We ran PBEsol on Co diffusion along the coincidence interface of Cu(001) with TiN(001) (near-coincidence 13:9 cell, rotated through 33.7°, TiN layer under 1.5% and 1.5% in-plane strain) (remark: the same calculation in r2SCAN missed its lab check; an idealized interface; may depend on the cell's width) and found that its segregation energy from the energetically most favorable site in bulk copper (negative if exothermic) is -0.58 eV.

We ran RPBE on Mn diffusion along the coincidence interface of Cu(111) with Al-terminated wurtzite AlN(0001) (matched at 13:9 surface cells, rotated by 13.9°, AlN strained by -2.2% and -2.2%) (remark: the same calculation in r2SCAN missed its lab check; an idealized interface) and found that its segregation energy from the energetically most favorable site in bulk copper (negative if exothermic) is -0.07 eV.

When Bi diffusion along the coincidence interface of Cu(111) with N-terminated WC-type TaN(0001) (matched at 4:3 surface cells, rotated by 30°, TaN strained by -0.6% and -0.6%) is calculated with RPBE (remark: the same calculation in r2SCAN missed its lab check; an idealized interface), the segregation energy from the energetically most favorable site in bulk copper (negative if exothermic) is -0.30 eV.

When Ti hopping along the coincidence-site interface of Cu(111) with Si-terminated cubic 3C-SiC(111) (near-coincidence 13:9 cell, rotated through 13.9°, SiC layer under -1.4% and -1.4% in-plane strain) is calculated with RPBE (remark: the same calculation in r2SCAN missed its lab check; an idealized interface), the segregation energy from the energetically most favorable site in bulk copper (negative if exothermic) is -0.88 eV.

When Al GB diffusion in fcc Cu (along the Σ3(112)[1-10] STGB) is calculated with r2SCAN (remark: this method missed its lab check), the segregation energy from the energetically most favorable site in bulk copper (negative if exothermic) is -0.09 eV.

When N diffusion along the coincidence interface of Cu(111) with Ta-terminated trigonal Ta2N(0001) (near-coincidence 13:9 cell, rotated through 13.9°, Ta2N layer under -1.2% and -1.2% in-plane strain) is calculated with PBEsol (remark: the same calculation in r2SCAN missed its lab check; an idealized interface; some host atoms leave their sites in the lowest form), the segregation energy from the energetically most favorable site in bulk copper (negative if exothermic) is -2.57 eV.

When S diffusion along the coincidence interface of Cu(111) with two sheets of 2H-MoS2 (matched at 19:12 surface cells, rotated by 6.6°, MoS2 strained by -0.2% and -0.2%) is calculated with r2SCAN+rVV10 (remark: the same calculation in r2SCAN missed its lab check; an idealized interface), the segregation energy from the energetically most favorable site in bulk copper (negative if exothermic) is -1.02 eV.

We ran RPBE on Zn diffusion along the coincidence interface of Cu(111) with bcc Ta(110) (coincidence lattice with 14:10 surface cells, θ = 10.2°, ε(Ta) = 3.1%, -2.7%) (remark: the same calculation in r2SCAN missed its lab check; an idealized interface) and found that its segregation energy from the energetically most favorable site in bulk copper (negative if exothermic) is -0.05 eV.